Task: estimate the HSE06 on r²SCAN geometries result for a Zn atom (bonded to 4 O; 2.46 Å from the defect) at interstitial H (charge -1; as H on metal; nearest metals Zn at 1.7 Å, Zn at 1.8 Å, In at 2.2 Å, Zn at 2.5 Å and In at 3.2 Å) in amorphous-phase InGaZnO4 (remark: such values missed their lab check; a learned potential made the glass; usually not the lowest form at this charge).
Answer: ⁶⁷Zn quadrupole coupling constant (C_Q) -12.7 MHz